First-principles data

Tm5Tl3 (P6_3/mcm)
functional: DFT-r2SCAN
thulium 5d density of states at the Fermi energy per eV per thulium atom: 1.07
thallium 6s density of states at the Fermi energy per eV per thallium atom: 0.018
thallium 6p density of states at the Fermi energy per eV per thallium atom: 0.76

Au2GaSn8 (C2/m)
functional: DFT-r2SCAN
gold 5d density of states at the Fermi energy per eV per gold atom: 0.090
gallium 4s density of states at the Fermi energy per eV per gallium atom: 0.077
gallium 4p density of states at the Fermi energy per eV per gallium atom: 0.19
tin 5s density of states at the Fermi energy per eV per tin atom: 0.079
tin 5p density of states at the Fermi energy per eV per tin atom: 0.38

La4IrTe3 (Cmmm)
functional: r2SCAN+rVV10
lanthanum 5d density of states at the Fermi energy per eV per lanthanum atom: 1.10
lanthanum 4f density of states at the Fermi energy per eV per lanthanum atom: 0.10
iridium 5d density of states at the Fermi energy per eV per iridium atom: 0.19
tellurium 5s density of states at the Fermi energy per eV per tellurium atom: 0.008
tellurium 5p density of states at the Fermi energy per eV per tellurium atom: 0.099

GdPtGe (Pnma)
functional: DFT-r2SCAN
gadolinium 5d density of states at the Fermi energy per eV per gadolinium atom: 0.48
gadolinium 4f density of states at the Fermi energy per eV per gadolinium atom: 0.040
platinum 5d density of states at the Fermi energy per eV per platinum atom: 0.26
germanium 4s density of states at the Fermi energy per eV per germanium atom: 0.030
germanium 4p density of states at the Fermi energy per eV per germanium atom: 0.41

ScTe (P4/nmm)
functional: r2SCAN+rVV10
scandium 3d density of states at the Fermi energy per eV per scandium atom: 1.02
tellurium 5s density of states at the Fermi energy per eV per tellurium atom: 0.007
tellurium 5p density of states at the Fermi energy per eV per tellurium atom: 0.098

Sc4CoRh2Ga (R-3m)
functional: DFT-r2SCAN
scandium 3d density of states at the Fermi energy per eV per scandium atom: 0.40
cobalt 3d density of states at the Fermi energy per eV per cobalt atom: 0.23
rhodium 4d density of states at the Fermi energy per eV per rhodium atom: 0.30
gallium 4s density of states at the Fermi energy per eV per gallium atom: 0.060
gallium 4p density of states at the Fermi energy per eV per gallium atom: 0.23

ScRuGe (Pnma)
functional: DFT-r2SCAN
scandium 3d density of states at the Fermi energy per eV per scandium atom: 0.91
ruthenium 4d density of states at the Fermi energy per eV per ruthenium atom: 0.95
germanium 4s density of states at the Fermi energy per eV per germanium atom: 0.029
germanium 4p density of states at the Fermi energy per eV per germanium atom: 0.53

Y8Si3PTe3 (R-3m)
functional: r2SCAN+rVV10
yttrium 4d density of states at the Fermi energy per eV per yttrium atom: 0.53
silicon 3p density of states at the Fermi energy per eV per silicon atom: 0.12
phosphorus 3p density of states at the Fermi energy per eV per phosphorus atom: 0.030
tellurium 5s density of states at the Fermi energy per eV per tellurium atom: 0.002
tellurium 5p density of states at the Fermi energy per eV per tellurium atom: 0.067

CH5S (Cc)
functional: r2SCAN+rVV10
carbon 2p density of states at the Fermi energy per eV per carbon atom: 0.001
hydrogen 1s density of states at the Fermi energy per eV per hydrogen atom: 0.00
sulfur 3p density of states at the Fermi energy per eV per sulfur atom: 0.19

Nb6WPt (I4/mmm)
functional: DFT-r2SCAN
niobium 4d density of states at the Fermi energy per eV per niobium atom: 0.65
tungsten 5d density of states at the Fermi energy per eV per tungsten atom: 0.61
platinum 5d density of states at the Fermi energy per eV per platinum atom: 0.54

YCo2RuGa4 (R-3m)
functional: DFT-r2SCAN
yttrium 4d density of states at the Fermi energy per eV per yttrium atom: 0.62
cobalt 3d density of states at the Fermi energy per eV per cobalt atom: 0.72
ruthenium 4d density of states at the Fermi energy per eV per ruthenium atom: 0.48
gallium 4s density of states at the Fermi energy per eV per gallium atom: 0.012
gallium 4p density of states at the Fermi energy per eV per gallium atom: 0.15

YAg2Te3 (C2/m)
functional: r2SCAN+rVV10
silver 4d density of states at the Fermi energy per eV per silver atom: 0.15
yttrium 4d density of states at the Fermi energy per eV per yttrium atom: 0.21
tellurium 5s density of states at the Fermi energy per eV per tellurium atom: 0.008
tellurium 5p density of states at the Fermi energy per eV per tellurium atom: 0.68

PdAuO2 (P6_3/mmc)
functional: DFT-r2SCAN
palladium 4d density of states at the Fermi energy per eV per palladium atom: 0.56
gold 5d density of states at the Fermi energy per eV per gold atom: 0.11
oxygen 2p density of states at the Fermi energy per eV per oxygen atom: 0.27

BaCrC (P4/nmm)
functional: r2SCAN+rVV10
barium 5d density of states at the Fermi energy per eV per barium atom: 0.43
chromium 3d density of states at the Fermi energy per eV per chromium atom: 0.67
carbon 2p density of states at the Fermi energy per eV per carbon atom: 0.11

Mn6Ga2CN (Fm-3m)
functional: DFT-r2SCAN
manganese 3d density of states at the Fermi energy per eV per manganese atom: 0.37
gallium 4s density of states at the Fermi energy per eV per gallium atom: 0.029
gallium 4p density of states at the Fermi energy per eV per gallium atom: 0.099
carbon 2p density of states at the Fermi energy per eV per carbon atom: 0.049
nitrogen 2p density of states at the Fermi energy per eV per nitrogen atom: 0.024

Mg2Fe12P7 (Pm)
functional: DFT-r2SCAN
iron 3d density of states at the Fermi energy per eV per iron atom: 0.57
phosphorus 3p density of states at the Fermi energy per eV per phosphorus atom: 0.12

Ba3CaAg4 (P4/mmm)
functional: DFT-r2SCAN
barium 5d density of states at the Fermi energy per eV per barium atom: 1.21
calcium 3d density of states at the Fermi energy per eV per calcium atom: 0.50
silver 4d density of states at the Fermi energy per eV per silver atom: 0.034

Au2ZrGa (Fm-3m)
functional: DFT-r2SCAN
gold 5d density of states at the Fermi energy per eV per gold atom: 0.063
zirconium 4d density of states at the Fermi energy per eV per zirconium atom: 0.58
gallium 4s density of states at the Fermi energy per eV per gallium atom: 0.060
gallium 4p density of states at the Fermi energy per eV per gallium atom: 0.23

Ti2IrPd2PtAl2 (P-4m2)
functional: DFT-r2SCAN
titanium 3d density of states at the Fermi energy per eV per titanium atom: 1.23
iridium 5d density of states at the Fermi energy per eV per iridium atom: 0.65
palladium 4d density of states at the Fermi energy per eV per palladium atom: 0.50
platinum 5d density of states at the Fermi energy per eV per platinum atom: 0.34
aluminum 3p density of states at the Fermi energy per eV per aluminum atom: 0.43

NaTl-type LiCd (Fd-3m)
functional: DFT-r2SCAN
cadmium 4d density of states at the Fermi energy per eV per cadmium atom: 0.004

Y4Pd2Zn (R-3m)
functional: DFT-r2SCAN
yttrium 4d density of states at the Fermi energy per eV per yttrium atom: 0.74
palladium 4d density of states at the Fermi energy per eV per palladium atom: 0.12
zinc 3d density of states at the Fermi energy per eV per zinc atom: 0.015

Sc2ZrCo (Imm2)
functional: DFT-r2SCAN
scandium 3d density of states at the Fermi energy per eV per scandium atom: 0.66
zirconium 4d density of states at the Fermi energy per eV per zirconium atom: 0.83
cobalt 3d density of states at the Fermi energy per eV per cobalt atom: 0.28

Ti4Sn2BN (P-3m1)
functional: DFT-r2SCAN
titanium 3d density of states at the Fermi energy per eV per titanium atom: 0.72
tin 5s density of states at the Fermi energy per eV per tin atom: 0.024
tin 5p density of states at the Fermi energy per eV per tin atom: 0.20
boron 2p density of states at the Fermi energy per eV per boron atom: 0.049
nitrogen 2p density of states at the Fermi energy per eV per nitrogen atom: 0.054

Hf3NiP2 (Pnma)
functional: DFT-r2SCAN
hafnium 5d density of states at the Fermi energy per eV per hafnium atom: 0.61
nickel 3d density of states at the Fermi energy per eV per nickel atom: 0.40
phosphorus 3p density of states at the Fermi energy per eV per phosphorus atom: 0.079

LiNb2OTe4Cl10 (P1)
functional: r2SCAN+rVV10
niobium 4d density of states at the Fermi energy per eV per niobium atom: 0.94
oxygen 2p density of states at the Fermi energy per eV per oxygen atom: 0.004
tellurium 5s density of states at the Fermi energy per eV per tellurium atom: 0.003
tellurium 5p density of states at the Fermi energy per eV per tellurium atom: 0.35
chlorine 3p density of states at the Fermi energy per eV per chlorine atom: 0.061

ordered Mg0.5Zn4.5Ag (R-3m)
functional: DFT-r2SCAN
silver 4d density of states at the Fermi energy per eV per silver atom: 0.029
zinc 3d density of states at the Fermi energy per eV per zinc atom: 0.004

SrZnSi (P6_3/mmc)
functional: DFT-r2SCAN
strontium 4d density of states at the Fermi energy per eV per strontium atom: 0.37
zinc 3d density of states at the Fermi energy per eV per zinc atom: 0.009
silicon 3p density of states at the Fermi energy per eV per silicon atom: 0.23

TaCuAl (Amm2)
functional: DFT-r2SCAN
tantalum 5d density of states at the Fermi energy per eV per tantalum atom: 0.81
copper 3d density of states at the Fermi energy per eV per copper atom: 0.14
aluminum 3p density of states at the Fermi energy per eV per aluminum atom: 0.13

ordered Na0.5Li1.5RuO3 (C2/m)
functional: DFT-r2SCAN
ruthenium 4d density of states at the Fermi energy per eV per ruthenium atom: 0.35
oxygen 2p density of states at the Fermi energy per eV per oxygen atom: 0.039

Mg2ZrRh4Ga (P4/mmm)
functional: DFT-r2SCAN
zirconium 4d density of states at the Fermi energy per eV per zirconium atom: 0.24
rhodium 4d density of states at the Fermi energy per eV per rhodium atom: 0.23
gallium 4s density of states at the Fermi energy per eV per gallium atom: 0.008
gallium 4p density of states at the Fermi energy per eV per gallium atom: 0.22

CaIrInSn (C2/m)
functional: DFT-r2SCAN
calcium 3d density of states at the Fermi energy per eV per calcium atom: 0.26
iridium 5d density of states at the Fermi energy per eV per iridium atom: 0.44
indium 5s density of states at the Fermi energy per eV per indium atom: 0.036
indium 5p density of states at the Fermi energy per eV per indium atom: 0.36
tin 5s density of states at the Fermi energy per eV per tin atom: 0.036
tin 5p density of states at the Fermi energy per eV per tin atom: 0.36

Pd8AuIn2 (C2/m)
functional: DFT-r2SCAN
palladium 4d density of states at the Fermi energy per eV per palladium atom: 0.36
gold 5d density of states at the Fermi energy per eV per gold atom: 0.13
indium 5s density of states at the Fermi energy per eV per indium atom: 0.069
indium 5p density of states at the Fermi energy per eV per indium atom: 0.28